Relaxed structures from a DFT study of Ga on Al's site near the interface of Al2O3 on GaN(0001)

They can include metastable forms and reference structures, such as a clean host or a free molecule. Learned potentials proposed many of the starting structures, and made any amorphous part.

A periodic cell (Al103Ga151H8N150O158, charge -1, net moment 1 μB), relaxed in HSE06:
570
Lattice="11.037 11.47 0 -11.92 11.47 0 -0.3313 -0.3754 23.6772" pbc="T T T"
N 0.784 10.108 0.037
N 0.347 21.56 0.041
N 2.52 4.003 0.093
N -0.524 4.794 0.119
N -3.615 5.501 0.056
N 8.3 13.93 0.125
N 2.095 15.493 0.094
N -4.074 16.992 0.058
N 0.333 1.689 0.202
N 4.736 6.272 0.167
N -4.509 8.557 0.162
N 6.937 8.575 0.169
N -7.574 9.368 0.195
N 3.88 9.373 0.187
N -5.377 11.647 0.229
N 6.086 11.654 0.246
N -0.12 13.179 0.2
N -3.214 13.975 0.167
N -0.98 16.272 0.156
N 4.312 17.742 0.203
N 1.677 7.069 0.257
N -1.427 7.841 0.281
N -2.324 10.876 0.304
N 9.143 10.897 0.297
N 1.237 18.541 0.264
N -1.891 19.317 0.315
Ga -8.937 10.626 0.741
Ga 2.529 10.646 0.739
Ga -6.761 12.955 0.666
Ga 4.705 12.968 0.671
Ga -9.764 13.66 0.708
Ga 1.704 13.681 0.684
Ga -4.578 15.235 0.693
Ga 6.912 15.214 0.678
Ga -1.005 3.018 0.771
Ga 4.303 4.478 0.753
Ga 1.218 5.25 0.802
Ga -1.9 6.015 0.794
Ga -4.916 6.755 0.786
Ga 3.471 7.582 0.82
Ga 0.34 8.375 0.828
Ga -5.807 9.832 0.825
Ga 5.642 9.844 0.831
Ga -0.525 11.358 0.799
Ga -3.607 12.214 0.835
Ga -1.462 14.492 0.784
Ga 3.873 15.942 0.766
Ga 0.78 16.717 0.802
Ga -2.357 17.486 0.819
Ga -5.38 18.238 0.777
Ga 3.036 19.049 0.826
Ga -0.108 19.832 0.839
Ga -0.962 22.807 0.8
Ga -2.787 9.092 0.882
Ga 8.665 9.095 0.898
Ga 7.848 12.209 0.861
N 2.11 2.204 2.68
N -0.977 2.977 2.727
N 4.301 4.496 2.718
N 1.225 5.267 2.747
N -4.947 6.793 2.745
N 6.519 6.797 2.742
N -8.942 10.628 2.711
N 2.535 10.631 2.709
N -0.526 11.385 2.747
N 10.948 11.377 2.746
N -6.738 12.92 2.662
N 4.737 12.919 2.67
N 1.665 13.681 2.67
N -1.424 14.454 2.74
N -4.54 15.216 2.696
N 6.955 15.204 2.686
N 3.864 15.967 2.731
N -1.864 6.021 2.752
N 3.433 7.568 2.76
N 0.353 8.338 2.767
N -2.755 9.092 2.812
N 8.711 9.099 2.822
N -5.831 9.862 2.765
N 5.636 9.863 2.77
N -3.635 12.17 2.777
N 7.84 12.167 2.789
N 0.782 16.742 2.752
N -2.319 17.496 2.771
N 2.992 19.04 2.765
N -0.094 19.807 2.777
Ga -8.488 12.409 3.343
Ga 2.983 12.416 3.339
Ga -6.288 14.691 3.34
Ga 5.197 14.69 3.334
Ga 0.35 1.7 3.361
Ga 2.545 3.979 3.363
Ga -0.539 4.755 3.386
Ga -3.636 5.504 3.359
Ga 4.756 6.278 3.365
Ga 1.668 7.05 3.392
Ga -1.421 7.809 3.387
Ga -4.52 8.576 3.404
Ga 6.943 8.577 3.413
Ga -7.611 9.364 3.371
Ga 3.859 9.365 3.374
Ga 0.791 10.121 3.398
Ga -2.303 10.891 3.388
Ga 9.173 10.89 3.405
Ga -5.411 11.664 3.362
Ga 6.057 11.662 3.371
Ga -0.092 13.178 3.358
Ga -3.202 13.964 3.367
Ga 8.283 13.96 3.374
Ga 2.102 15.452 3.359
Ga -0.983 16.23 3.391
Ga -4.09 16.98 3.374
Ga 4.319 17.75 3.36
Ga 1.227 18.52 3.397
Ga -1.869 19.281 3.397
Ga 0.351 21.587 3.405
N 0.347 1.69 5.322
N 2.539 3.981 5.326
N -0.536 4.747 5.342
N -3.629 5.517 5.314
N 4.756 6.286 5.322
N 1.663 7.041 5.343
N -1.415 7.807 5.339
N -4.511 8.591 5.347
N -7.613 9.361 5.325
N 3.863 9.354 5.329
N 0.784 10.106 5.344
N -2.294 10.884 5.341
N -5.403 11.657 5.317
N 6.073 11.651 5.323
N -8.496 12.407 5.306
N 2.98 12.407 5.304
N -0.096 13.167 5.32
N -3.185 13.947 5.329
N 8.297 13.938 5.334
N -6.282 14.693 5.304
N 5.201 14.695 5.298
N 2.096 15.456 5.322
N -0.98 16.225 5.348
N -4.078 16.989 5.328
N 4.316 17.765 5.316
N 1.221 18.517 5.347
N 6.959 8.587 5.359
N 9.181 10.882 5.356
N -1.861 19.281 5.35
N 0.341 21.578 5.352
Ga 4.313 4.495 5.937
Ga -4.948 6.798 5.944
Ga 4.742 12.918 5.948
Ga 6.963 15.209 5.95
Ga 3.872 15.972 5.922
Ga -0.09 -0.086 5.998
Ga 2.103 2.198 5.977
Ga -0.97 2.96 5.978
Ga 1.224 5.259 5.986
Ga -1.868 6.025 5.962
Ga 6.525 6.794 5.964
Ga -8.048 7.572 5.952
Ga 3.431 7.565 5.955
Ga 0.344 8.322 5.982
Ga -2.731 9.095 5.966
Ga 8.74 9.092 5.98
Ga -5.843 9.872 5.952
Ga 5.629 9.871 5.967
Ga -8.935 10.631 5.976
Ga 2.542 10.629 5.972
Ga -0.531 11.388 5.984
Ga 7.841 12.149 5.968
Ga -3.628 12.156 5.954
Ga -6.735 12.918 5.955
Ga 1.661 13.673 5.971
Ga -1.416 14.437 5.975
Ga -4.519 15.207 5.961
Ga 0.781 16.733 5.987
Ga -2.314 17.495 5.973
Ga -0.099 19.792 5.992
N 2.095 2.193 7.941
N -0.96 2.944 7.94
N -4.068 3.739 7.9
N 4.315 4.498 7.886
N -1.87 6.019 7.912
N -4.936 6.816 7.888
N 6.538 6.806 7.911
N -8.052 7.581 7.903
N 3.429 7.563 7.906
N 0.35 8.31 7.935
N -2.708 9.092 7.918
N -5.842 9.882 7.899
N 5.628 9.879 7.917
N -8.946 10.632 7.927
N 2.535 10.623 7.921
N -0.513 11.373 7.94
N -3.616 12.144 7.907
N 7.843 12.132 7.924
N -6.744 12.916 7.906
N 4.734 12.919 7.896
N 1.657 13.67 7.932
N -1.405 14.426 7.937
N -4.514 15.204 7.915
N 3.874 15.985 7.867
N -2.318 17.488 7.924
N -0.095 19.782 7.946
N -3.162 20.557 7.93
N 1.218 5.254 7.959
N -11.997 11.369 7.957
N 0.776 16.733 7.958
Ga -2.745 2.449 8.531
Ga 2.568 3.971 8.545
Ga -3.638 5.529 8.547
Ga -6.709 6.305 8.481
Ga 4.767 6.287 8.501
Ga -4.495 8.617 8.503
Ga 6.973 8.611 8.524
Ga -7.61 9.373 8.538
Ga 3.86 9.355 8.544
Ga -5.391 11.67 8.538
Ga -3.181 13.925 8.548
Ga -6.285 14.692 8.53
Ga 5.189 14.703 8.501
Ga 2.132 15.452 8.533
Ga 0.348 1.662 8.632
Ga -0.576 4.743 8.57
Ga 1.675 7.053 8.57
Ga -1.41 7.787 8.576
Ga -10.683 10.08 8.62
Ga 0.791 10.082 8.604
Ga -2.28 10.881 8.571
Ga 9.19 10.873 8.583
Ga 6.06 11.67 8.57
Ga -8.497 12.4 8.594
Ga 2.983 12.397 8.573
Ga -0.097 13.14 8.611
Ga -1.014 16.219 8.578
Ga -4.078 16.987 8.573
Ga 1.238 18.526 8.576
Ga -1.857 19.256 8.586
N -6.694 6.332 10.403
N 4.782 6.29 10.428
N -4.475 8.67 10.431
N 5.184 14.724 10.429
N -2.744 2.45 10.464
N 2.595 3.967 10.507
N -0.606 4.735 10.542
N -3.668 5.535 10.506
N -1.401 7.749 10.53
N 6.981 8.655 10.457
N -7.611 9.399 10.479
N 3.848 9.354 10.485
N -2.251 10.889 10.52
N 9.212 10.875 10.531
N -5.391 11.715 10.477
N 6.025 11.716 10.529
N 2.961 12.386 10.524
N -3.173 13.931 10.487
N -6.289 14.695 10.474
N 2.167 15.449 10.491
N -1.038 16.216 10.549
N -4.106 16.98 10.539
N -1.85 19.219 10.535
N 0.344 1.624 10.635
N 1.696 7.024 10.55
N -10.661 10.014 10.584
N 0.804 10.016 10.566
N -8.515 12.403 10.558
N -0.1 13.108 10.598
N 1.268 18.497 10.562
Ga -4.088 3.721 11.03
Ga 1.218 5.215 10.988
Ga -5.822 9.931 11.047
Ga 0.788 16.681 11.005
Ga -1.013 2.921 11.13
Ga 4.372 4.532 11.089
Ga -4.963 6.88 11.065
Ga 6.515 6.855 11.073
Ga -7.977 7.609 11.072
Ga 3.488 7.564 11.089
Ga -2.692 9.111 11.082
Ga 8.768 9.095 11.1
Ga 5.621 9.908 11.076
Ga -1.435 14.404 11.143
Ga -4.526 15.169 11.103
Ga 3.939 16.039 11.063
Ga 2.112 2.213 11.216
Ga 0.344 8.238 11.247
Ga -8.931 10.617 11.242
Ga 2.539 10.605 11.203
Ga -3.614 12.146 11.181
Ga 7.833 12.139 11.164
Ga -6.74 12.937 11.154
Ga 4.68 13.006 11.187
Ga 1.68 13.678 11.153
Ga -1.945 6.017 11.254
Ga -11.989 11.25 11.299
Ga -0.499 11.278 11.284
Ga -2.378 17.487 11.277
Ga -0.1 19.698 11.251
H -3.542 12.14 12.73
H 7.871 12.114 12.703
O 1.097 5.046 12.817
O 6.576 7.337 12.842
O -4.881 7.436 12.812
O 6.866 14.839 12.849
O 0.655 16.454 12.83
O 3.878 7.421 12.889
O -7.555 7.606 12.866
O -2.366 8.974 12.909
O 5.3 9.932 12.888
O -6.073 10.119 12.861
O -4.608 14.746 12.925
O 4.364 16.317 12.897
O -2.866 20.394 12.921
O -6.945 13.079 13.02
O 4.257 13.52 12.95
O 1.413 13.862 12.982
O -7.192 16.099 12.959
O 1.838 2.499 13.066
O -1.106 2.999 13.057
O -2.445 6.131 13.103
O -0.216 10.737 13.073
O 2.563 10.835 13.076
O -8.892 10.888 13.119
O -1.497 14.46 13.079
O -2.866 17.591 13.129
O -0.223 19.277 13.138
O -0.686 22.121 13.083
O 0.261 7.876 13.166
Al -3.309 7.68 13.638
Al 5.181 14.835 13.741
Al -3.792 19.104 13.681
Al 0.454 3.63 13.773
Al 5.28 8.319 13.814
Al -6.153 8.509 13.797
Al -6.317 14.62 13.805
Al 0.134 14.981 13.775
Al -2.782 2.877 13.88
Al 4.024 5.991 13.931
Al 0.845 6.384 13.932
Al -7.191 11.158 13.886
Al -3.142 14.335 13.909
Al 3.641 17.629 13.871
Al 0.413 17.816 13.921
Al 4.136 10.817 13.966
Al -0.869 9.249 14.05
Al -1.363 20.616 14.075
Al -10.356 11.05 14.305
Al 1.124 11.23 14.297
Al 2.535 13.86 14.393
Al -9.218 13.88 14.615
O 8.22 12.767 14.725
O 2.031 17.683 14.687
O -0.297 5.218 14.776
O 2.421 6.156 14.779
O -4.471 8.636 14.813
O 6.933 8.601 14.847
Al -2.155 5.724 14.892
O -7.14 9.596 14.942
O -3.202 12.844 14.906
O -0.693 16.73 14.864
Al -2.531 17.211 14.909
O 4.22 9.354 14.988
O 5.093 11.91 14.964
O -7.854 14.958 15.036
O 3.75 15.09 14.972
O 5.08 6.801 15.058
O -6.404 6.958 15.056
O -1.822 7.605 15.074
O -0.048 12.368 15.141
O -2.967 15.521 15.145
O -2.294 19.097 15.097
O 0.411 0.734 15.153
O -2.48 3.992 15.162
O 0.74 9.717 15.233
O 9.417 10.212 15.183
O -1.961 10.256 15.224
O 2.629 12.214 15.17
O 6.263 14.414 15.182
O 0.245 21.006 15.214
Al 9.693 11.923 15.346
O -6.37 12.042 15.261
O -8.938 12.231 15.257
O -5.315 14.451 15.334
O 1.056 14.604 15.275
O 1.236 3.147 15.391
Al -1.731 11.982 15.54
O -3.98 5.899 15.576
Al 6.583 12.608 15.559
O -4.372 17.455 15.637
Al -4.811 12.683 15.789
Al -3.419 9.563 15.907
Al 7.939 9.621 15.918
Al -4.943 7.32 16.09
Al 6.476 7.311 16.134
Al -4.004 4.196 16.269
Al -4.44 15.751 16.261
Al 2.072 18.019 16.423
Al 2.387 6.43 16.539
O -4.142 11.011 16.518
O 7.255 11.08 16.537
Al -7.613 12.232 16.515
Al 4.058 12.308 16.472
Al 0.571 1.885 16.646
Al -0.187 4.938 16.577
Al -7.326 9.207 16.609
Al 0.269 13.54 16.649
Al 4.019 9.128 16.683
Al -7.534 15.396 16.749
Al 3.893 15.452 16.7
Al -0.517 16.668 16.666
O -1.175 1.349 16.842
O 2.519 8.179 16.85
O -8.777 8.25 16.763
O 0.348 18.216 16.76
Al 0.511 20.332 16.848
O -1.762 5.746 16.89
O 0.737 6.318 16.945
Al 0.983 9.181 16.881
Al -1.828 7.525 17.019
O -3.487 8.157 16.999
O -2.151 17.321 16.961
Al -2.348 19.097 17.033
O 7.923 8.276 17.079
O -1.411 12.742 17.101
O 5.712 12.884 17.162
O -6.095 8.097 17.338
O 3.415 13.851 17.253
O 5.488 15.982 17.334
O 3.237 5.157 17.425
O 5.283 8.03 17.353
O -0.683 8.834 17.386
O 3.956 10.747 17.439
O -7.93 13.77 17.373
O -6.015 16.057 17.39
O 2.779 16.717 17.356
O -1.2 20.389 17.412
O -0.101 3.457 17.526
O -7.483 10.758 17.502
O -5.279 12.93 17.523
O -0.139 15.175 17.454
O -2.979 3.773 17.757
O -3.495 15.357 17.764
Al -1.89 2.43 18.018
O -10.363 12.78 18.046
Al 6.708 11.831 18.058
O 1.202 12.853 18.065
Al -4.382 11.497 18.175
O -9.945 9.756 18.436
O 1.555 9.891 18.467
Al -2.422 5.311 18.679
Al -2.853 16.81 18.673
O 8.053 12.64 18.755
Ga -4.451 14.097 18.806
O -1.806 7.111 18.924
O -2.939 9.96 18.939
Al -1.622 12.51 18.852
Al 2.837 13.785 18.92
Al -6.399 7.677 19.035
Al -1.24 9.396 19.008
Al -8.606 13.775 19.027
O -2.232 18.755 18.998
Al 5.037 7.7 19.08
O -3.354 12.599 19.063
Al -1.662 20.753 19.106
O 5.889 10.804 19.234
O -0.667 11.055 19.171
Al -10.381 11.37 19.154
Al 1.074 11.485 19.214
Al 5.455 16.091 19.162
O 2.097 3.637 19.33
O -5.518 10.664 19.256
Al -0.067 15.082 19.328
Al -6.038 16.174 19.26
O -1.074 22.469 19.3
Al 0.282 3.447 19.414
Al 2.911 5.29 19.383
O -6.817 6.004 19.358
O 3.706 8.827 19.411
O 8.671 10.12 19.39
Al -7.325 10.632 19.387
Al 4.068 10.662 19.354
O 1.77 15.182 19.37
O -1.199 16.506 19.372
Al 2.506 16.823 19.382
O 1.213 18.122 19.43
O -0.906 2.149 19.515
O -0.788 4.916 19.47
O 4.611 6.043 19.453
O 1.663 6.634 19.465
O -7.72 8.799 19.454
Al 1.89 8.452 19.628
O -8.511 12.042 19.61
O 2.972 12.097 19.63
O -3.943 5.158 19.699
Al 9.412 11.941 19.685
O 4.401 14.727 19.664
O -7.199 14.816 19.719
O -4.366 16.791 19.733
Al 1.504 19.912 19.661
Al -0.223 6.659 19.766
O -0.889 13.69 19.787
Al -0.672 18.169 19.847
Al -4.301 9.546 19.857
Al 7.09 9.713 19.887
O -4.989 7.994 19.973
O 6.452 8.133 19.96
O 0.049 8.508 19.984
O -0.338 19.984 20.116
O -10.331 11.156 21.116
O 1.125 11.194 21.106
O 0.53 3.615 21.327
O 3.03 5.113 21.311
O -7.481 10.618 21.343
O 3.951 10.617 21.326
O -5.167 13.635 21.316
O 0.179 15.401 21.343
O 2.658 16.66 21.303
O 8.872 12.101 21.422
O 6.289 13.563 21.376
O -0.696 6.334 21.532
O -9.436 8.637 21.483
O 1.979 8.657 21.451
O -8.534 13.739 21.548
Al 4.795 14.423 21.534
O -6.115 16.279 21.522
O -2.514 3.852 21.597
Al -3.873 5.119 21.641
O -4.118 9.683 21.597
O -2.591 12.17 21.641
O 2.973 13.787 21.58
Al -6.687 14.447 21.579
O -2.959 15.364 21.6
O 5.372 16.251 21.555
O -1.211 17.82 21.56
O -3.436 6.896 21.736
O -1.435 9.288 21.719
O 7.213 9.785 21.656
Al -8.762 11.905 21.663
Al 2.712 11.954 21.652
Al -4.309 16.637 21.664
O -6.634 7.645 21.785
O 4.787 7.66 21.756
Al 0.442 9.628 21.756
O -3.941 18.436 21.766
O -1.911 20.747 21.769
Al 0.027 21.049 21.761
Al 2.223 3.627 21.885
Al -0.874 4.538 21.904
Al -4.826 8.043 21.907
Al 6.59 8.099 21.907
Al -3.533 13.592 21.933
Al 7.904 13.604 21.913
Al 1.825 15.18 21.867
Al 4.455 5.91 21.976
Al -7.809 8.994 22.011
Al 3.608 9.011 22.004
Al -1.316 16.023 21.95
Al 4.068 17.377 22.026
Al -1.84 7.549 22.129
Al -2.672 10.555 22.137
Al 8.747 10.486 22.153
Al -2.332 19.027 22.167
H -0.022 1.295 22.861
H 1.337 6.721 22.916
H -5.675 11.237 22.887
H 5.794 11.246 22.904
H -0.538 12.772 22.859
H 0.908 18.189 22.923
N 2.64 11.994 23.646
N -6.669 14.347 23.646
N -8.832 11.981 23.652
N 4.821 14.345 23.673
